First-principles data

compound  symmetry  system  functional  remark  result
amorphous InGaZnO4 (cooled at 270 K/ps)  -  O atom (bonded to 1 In and 3 Zn at 1.96 to 2.22 Å), defect-free, quenched sample 6  HSE06 on r2SCAN geometries  such values missed their lab check; a learned potential made the glass; the sign means little, as η is near 1  ¹⁷O quadrupolar coupling constant C_Q -3.64 MHz
SrPb  No. 63  r²SCAN meta-GGA geometry, axes labelled b, a, c from longest to shortest  HSE06 + Boltzmann transport with a constant relaxation time  the same calculation in r2SCAN missed its lab check on Hall coefficients for a constant mean free path; a component's sign depends on the scattering that is assumed; so anisotropic that a polycrystal's value can lie far from the mean  ordinary low-field Hall coefficient R_H for B ∥ a at 295 K (negative for electrons) -18.0 ×10⁻¹⁰ m³/C; ordinary low-field Hall coefficient R_H for B ∥ b at 295 K (negative for electrons) 10.6 ×10⁻¹⁰ m³/C; low-field ordinary Hall coeff. (295 K, B ∥ c, n-type negative) -3.06 ×10⁻¹⁰ m³/C; orientationally averaged weak-field ordinary Hall coefficient at 295 K -3.49 ×10⁻¹⁰ m³/C
amorphous In-Ga-Zn-O (In:Ga:Zn = 2:1:1)  -  O atom (bonded to 3 In and 1 Ga at 1.96 to 2.19 Å), defect-free quenched configuration #2  HSE06 on r2SCAN geometries  such values missed their lab check; a learned potential made the glass; the sign means little, as η is near 1  ¹⁷O quadrupolar coupling constant C_Q -2.36 MHz
reaction Co(acac)* → Co(CH3C(O)CHC(CH2)O)* + H* on Co/Si-terminated CoSi(100)  -  acac: acetylacetonate  harmonic transition-state theory on rev-vdW-DF2  this method missed its lab check on barriers  log10 of the forward rate coefficient in s⁻¹ at 200 °C 4.6; log10 of the forward rate coefficient in s⁻¹ at 300 °C 6.0; log10 of the forward rate coefficient in s⁻¹ at 400 °C 6.9; log10 of the reverse rate constant in s⁻¹ at 300 °C, per site at unit coverages 7.2
gas-phase dissociation Cu(acac)(SMe2) → Cu(acac) + Me2S  -  acac: acetylacetonato  B2GP-PLYP-D3(BJ)//ωB97X-D3(BJ)  not checked against measurements  D_0 1.38 eV
an N vacancy near the interface of Si3N4 on Si(001)  -  2.3 Å into the amorphous Si3N4 from interface 2, at a site bonded to 3 Si  HSE06  one site in one model  spin-only total magnetic moment of the supercell, charge state 0 1 μB; shortest Si-Si distance across the vacancy in charge state 0 2.49 Å; maximum Hirshfeld spin moment on a single atom (Si), charge state 0 0.21 μB
ruthenium (Ru)  No. 194  foreign Ag atom on the (0001) crystal face, close-packed A step with fourfold microfacet, stepped (011̄9) without reconstruction (A and B steps alternate, average terrace width 10.5 Å), substitutional Ag_Ru in the topmost layer at the terrace center, 8.1 Å of step per Ag  PBEsol  -  height h above the ideal (unrelaxed) terrace 0.30 Å; minimum Ag-Ru distance 2.78 Å
gaseous Hf(NHMe)4  -  -  PBE0-D3(BJ)  -  Hf-N bond length (central atom to ligand) 2.037 Å; intrinsic atomic orbital charge on the central Hf 1.42 e; QTAIM charge on the central Hf 2.48 e
4H-silicon carbide  -  point defect Niᵢ, 4H polytype, charge +1, spin 1/2, about Cs symmetry, nucleus: C with 4 Si at 1.85 to 2.06 Å and 1 Ni at 1.90 Å, 1.9 Å from the atom with the most spin  HSE06  -  ¹³C Fermi contact term a 14.6 MHz; ¹³C anisotropic hyperfine parameter b (A∥ = a + 2b) 14.7 MHz; local spin population from Voronoi analysis 0.150 electrons; N_s↑ − N_s↓ in the atom's PAW sphere 0.005 electrons; PAW-sphere p spin population of the atom 0.084 electrons
F-doped silicon oxide (SiOF) with 7 at.% F (amorphous Si₃₆F₈O₆₈ model)  -  one N2 molecule, most stable location in one simulation box, center-to-nearest-atom distance in undisturbed glass: 3.18 Å, shortest contact: N···O 3.00 Å  r2SCAN+rVV10  not checked against measurements; the glass is a bond-switching model  binding energy of the dissolved species in the host (free gas as zero, negative if bound) -0.29 eV; solution-energy zero-point correction ΔE_ZPE 0.03 eV
wurtzite AlN  P63mc  Ge on Al's site, charge 0, spin 1/2, about Cs symmetry, nucleus: N with 3 Al at 1.86 to 1.89 Å and 1 Ge at 2.00 Å, 2.0 Å from the atom with the most spin  HSE06  this charge is never the stable one  PAW-sphere p spin population of the atom 0.073 electrons
reaction HBr* → Br* + H* on Si-terminated ZrSi2(021) (axes c < a < b)  -  -  harmonic transition-state theory on RPBE//rev-vdW-DF2  the saddle is mainly another motion than the bond's breaking; the reactant is unbound in this method, so this means little  log10 of the forward rate coefficient in s⁻¹ at 200 °C 12.5; log10 of the forward rate coefficient in s⁻¹ at 300 °C 12.6; log10 of the forward rate coefficient in s⁻¹ at 400 °C 12.7
elementary step CH₃CH₂CH₂CH₂* + * → CH₃CH₂CHCH₂* + H* on Rh(111)  -  -  r2SCAN+rVV10//rev-vdW-DF2  not checked against measurements; the slab's lower magnetic state isn't used  surface reaction energy ΔE, each adsorbate in its own cell -0.50 eV
diamond cubic Si  Fd-3m  interstitial Sc, net spin 1 μB at charge +2 and 2 μB at charge +1  DD-r2SCAN  the spin is unsure; from an extrapolated curve; such barriers missed their lab check, and real ones can be far lower  classical barrier to electron trapping by the defect in charge state +2, from configuration-coordinate curves 1.76 eV; classical activation energy for hole capture at charge +1, from the CC diagram 0.88 eV
zincblende AlN with 8.33% B cation substitution  -  0 GPa, Al₄₄B₄N₄₈ quasirandom supercell, single configuration  HSE06 on r2SCAN+rVV10 geometries  not checked against measurements  VBM relative to wurtzite, aligned at the anions -0.14 eV; lowest unoccupied level relative to that of the wurtzite phase, aligned at the anions -1.41 eV
dissociative electron attachment to gas-phase ZnH(SH) forming SH⁻ and ZnH  -  -  ωB97M-V//ωB97X-D3(BJ)  not checked against measurements  minimum energy thermochemically required for the reaction at 0 K 1.41 eV
amorphous-phase Si₂N₂O  -  one triplet O2 molecule, min.-energy site, 1 cell, d(center–nearest atom) = 2.62 Å in pristine glass, min. contact d(O···O) = 2.67 Å  rev-vdW-DF2 on r2SCAN+rVV10 geometries  not checked against measurements; a learned potential made the glass; the search can miss sites where the gas takes an electron or reacts  binding energy of the dissolved species in the host (free gas as zero, negative if bound) 0.07 eV
amorphous Al2O3 with 7.2 OH per nm²  -  reaction O-H* + MoCl5 → O-MoCl4* + HCl at a full inhibitor layer of 1,2,4-triazole (bound by triazole + OH* → C2H2N3* + H2O; 2.7 per nm²), 1.11 nm² cell, gas at 10 Pa  transition-state theory on HSE06-D3(BJ)//r2SCAN+rVV10  not checked against measurements; one patch of a glass that a learned potential made; the slab has a lower form; with estimated vibrations  activation energy for reaction out of the adsorbed state from the Arrhenius equation at 400 °C 1.25 eV; log k (base 10, k in s⁻¹) for the surface reaction from the adsorbed state at 400 °C 3.8; log k_b (base 10, backward reaction, s⁻¹) at 400 °C 7.2; log10 of the reactive sticking coefficient at 400 °C -0.9
gas-phase dissociative ionization e⁻ + InF3(thf) → InF3 + THF⁺ + 2 e⁻  -  thf: tetrahydrofuran  PBE0-D3(BJ)//ωB97X-D3(BJ)  not checked against measurements  minimum energy thermochemically required for the reaction at 0 K 10.33 eV
Re₂Al  No. 139  off-center substitutional N at the Al site  r²SCAN  -  point-defect relaxation volume from a 216-site supercell calculation -1.5 Å³; distance from the point-defect atom to the closest aluminum atom 1.87 Å; off-center displacement of the N defect atom 1.41 Å; Bader net charge of the nitrogen atom forming the defect -1.65 e
gas-phase reaction In(nPr)3 → In(nPr)2 + nPr  -  -  ωB97M(2)//PBE0-D3(BJ)  not checked against measurements  DH_298 (bond dissociation enthalpy) 254.4 kJ mol⁻¹
gaseous SnH3(SiH3)  -  name: trihydrido(silyl)tin  ωB97X-D3(BJ)  -  Hirshfeld charge of the tin atom 0.27 e; net Hirshfeld charge on each monatomic H ligand of the central Sn -0.09 e; Hirshfeld partial charge on the silyl ligand -0.02 e
lithium niobate (LiNbO₃)  No. 161  LiNbO₃-type phase, under pure shear stress on (112̄0) along [11̄00]  r²SCAN  -  Cauchy shear stress at 17.5% shear strain 9.11 GPa; Cauchy shear stress at 19.2% shear strain 8.86 GPa; Cauchy shear stress at 21% shear strain 6.84 GPa
a-SiO₂ (4.1 OH/nm²)  -  reaction O-[C5H15N2Si]* + MoCl5 → O-MoCl4* + [C5H15N2Si]Cl at a full inhibitor layer of tris(dimethylamino)(methyl)silane (bound by SiMe(NMe2)3 + H* → SiC5H15N2* + C2H7N; 1.4 per nm²), cell footprint 1.45 nm²  optB88-vdW//r2SCAN+rVV10  not checked against measurements; one patch of a glass that a learned potential made; the adsorbed precursor is ionized, so this holds only at about one per cell; the slab has a lower form  activation barrier from the adsorbed state 2.01 eV
gas-phase electron-impact dissociative ionization e + SI₂ → SI⁺ + I + 2e  -  -  r2SCAN-D4//ωB97X-D3(BJ)  not checked against measurements  minimum energy thermochemically required for the reaction at 0 K 10.43 eV
nickel monoaluminide (NiAl)  No. 221  stretched along [110], otherwise unconstrained  r²SCAN  past the first instability in r2SCAN  shortest interatomic distance d(Ni–Al) at the highest stress for pairs that were neighbours before straining 2.43 Å; longest Ni-Al distance at maximum stress among pairs that are neighbours in the undeformed lattice 2.81 Å; smallest nickel–nickel separation at maximum stress between atoms that were neighbours at zero strain 2.65 Å; longest Ni–Ni bond length at peak stress (bonds as defined in the unstrained crystal) 3.21 Å; smallest aluminum–aluminum separation at maximum stress between atoms that were neighbours at zero strain 2.65 Å; longest Al–Al bond length at peak stress (bonds as defined in the unstrained crystal) 3.21 Å
Zn-site-doped InGaZnO₄ (R3m, Sb/(Sb + Zn) = 6.25 at.%, N_Sb = 7.7×10²⁰ cm⁻³)  -  crystal with separate Ga and Zn layers, neutral dopants in a periodic supercell, undoped r2SCAN lattice parameters, C_s site symmetry, without SOC  r²SCAN  not checked against measurements  calculated mean energy of the Sb s level in the gap (above the valence band edge) 1.29 eV; calculated bottom of the Sb s level in the gap (above the valence band edge) 1.23 eV; calculated top of the Sb s level in the gap (above the valence band edge) 1.33 eV; filling of the Sb s level in the gap 100 %; share on Sb of the Sb s level in the gap 28 %
In₂O₃ with an amorphous structure  -  In atom (neighbours O at 2.03, 2.12, 2.26 and 2.27 Å; H at 1.74 Å; nearest metal In at 3.15 Å; 1.74 Å from the defect) at an O vacancy holding two H (charge 0; as two H on metals; the missing O was bonded to 4 In; nearest metals In at 2.1 Å, In at 2.4 Å, In at 2.7 Å, In at 2.8 Å and In at 3.5 Å)  r²SCAN  such values missed their lab check, which had only other elements; a learned potential made the glass; includes a lasting rearrangement of the glass  indium-115 quadrupolar coupling C_Q -465 MHz; electric-field-gradient (EFG) asymmetry η 0.37
NH₂/NH-terminated β-Si₃N₄(0001) with 6.0 NH₂ nm⁻² and 6.0 NH nm⁻²  -  O atom (in C6H15O3Si; bonded to C and Si; accepting an H bond from N; one of 3 alike) of the adsorbed product of the step N-H* + Si(OEt)4 → N-Si(OEt)3* + EtOH, adsorbate coverage of 0.67 per nm²  r2SCAN+rVV10  the product may have lower forms  r(O-C) 1.43 Å; r(O-Si) 1.64 Å; H-bond distance as acceptor, measured to the H on the donor N 2.26 Å; vertical position with respect to the top non-H surface atom prior to adsorption 2.1 Å
CCHCHCCHCC adsorbed on Mo(110)  -  -  rev-vdW-DF2  -  shortest adsorbate-to-substrate C–Mo bond distance 1.99 Å; longest intra-adsorbate C-C bond length 1.46 Å
reaction AlH3(N(CH3)3)* → AlH3* + N(CH3)3* on Al-terminated γ-TiAl(110)  -  -  optB88-vdW//rev-vdW-DF2  the same calculation in rev-vdW-DF2 missed its lab check  activation barrier relative to the adsorbed reactant 0.97 eV; E_a,app (from the gas-phase reactant) -0.85 eV
2H-tungsten diselenide  -  point defect N_Se  DD-RSH-CAM  may be too deep; this method missed its lab check  transition level ε(-1/0) measured from the VBM 0.49 eV; transition level ε(-1/0) measured down from the CBM 1.02 eV